DFT results

Compound	Space group	System	Functional	Volume [Å³/atom]
PbSO	P21212, #18	-	SCAN+rVV10	21
elpasolite InNaCs2Cl6	-	-	B1WC	29
hafnium zirconium gallium nitride (HfZr5Ga3N3)	Cm, #8	-	PET-OMAD-S (machine-learned potential)	16
zinc nitride (ZnN6)	C2, #5	-	DFT-PBEsol	14
CdCu3O4	R3m	-	vdW-DF3-opt2	12
Cr-Fe-Ir compound CrFe2Ir9	P-3m1, #164	-	MACE-MPA-0 (machine-learned potential)	14
titanium zinc antimonide (TiZn2Sb)	I-4m2, #119	-	MACE-MPA-0 (machine-learned potential)	17
TiTa2VC3	R3m	-	BEEF-vdW	12
zinc-blende GaSb	F-43m	at 3 GPa	DFT-PBEsol	27
magnesium mercury oxide (Mg2HgO3)	P-6m2, #187	-	DFT-PBEsol	14
RuNiCu	I4mm	-	TM	12
Al5P2AsSb2	I-4m2	-	HISS	24
rubidium sodium cadmium fluoride (RbNaCdF6)	P312, #149	-	CHGNet 0.3.0 (machine-learned potential)	20
calcium indium phosphide (CaInP)	P3m1, #156	-	BLYP+D3	26
ZnNaSH	R-3m, #166	-	hybrid DFT (HSE06)	17
ZnHg3Te4	P-43m	-	AM05	33